formula, symmetry, method, remark, heat of formation [eV atom⁻¹]
Ti4CdSb, P-6m2, MS2, doubtful: it includes the strain energy of another functional's geometry, -0.25
Pb4SSe2Te, R3m, HSE06, -, -0.55
AgNi4Ca2As3, "P-4m2, no. 115", HSE06, -, -0.57
SnGe14Si, P3m1, LDA, -, 0.03
GaPdZr, "P6_3/mmc, no. 194", optB88-vdW, -, -0.73
NiCo4RhCu2, "P4/mmm, no. 123", PBEsol, -, 0.13
Ba4O2TeSe, "Amm2, no. 38", LDA, doubtful: it includes the strain energy of another functional's geometry, -2.27
Sc3Ag2In, P4/mmm, r²SCAN, -, -0.38
ordered Ta0.625Nb0.375N, "Amm2, no. 38", rVV10, doubtful: it includes the strain energy of another functional's geometry, -1.10
MnMgSe2, "P-4m2, no. 115", PBEsol, -, -0.72
RuHf3Sr4O12, "P4/mmm, no. 123", r²SCAN, -, -3.30
ZnGa5, Cmmm, r²SCAN, -, 0.13
GaIrTiMg, "F-43m, no. 216", SCAN, -, -0.73
HfGeSi2O8, I-4m2, PBEsol, -, -2.61
AlIn3N2As2, "P3m1, no. 156", PET-MAD-S 1.6 (machine-learned potential), -, -0.07
PtLa2, "Pnma, no. 62", SG4, doubtful: it includes the strain energy of another functional's geometry, -0.73
GaNiPtSc, "P6_3mc, no. 186", PBEsol, -, -0.83
RuMo, "R-3m, no. 166", PET-OMat-S (machine-learned potential), -, 0.13
Pt2Co2GeSi3, Pm, r²SCAN, -, -0.53
TiSnS4, I-4, PET-MAD-S 1.6+D3(BJ) (machine-learned potential), -, -0.89
Co5Ga6, Immm, MS-PBEl, doubtful: it includes the strain energy of another functional's geometry, -0.31
Mg3ZnPb2S4Se2, P1, r²SCAN-L, doubtful: it includes the strain energy of another functional's geometry, -1.08
Ga3SiCP2N, "Pm, no. 6", RPA@r²SCAN, -, -0.26
Cu7Ag, "Fm-3m, no. 225", MACE-MPA-0 (machine-learned potential), -, 0.06